Computed values

Calculations on Au2SiS3 [Cc] with evGW@r2SCAN yield a calculated minimum direct energy gap of 2.994 eV.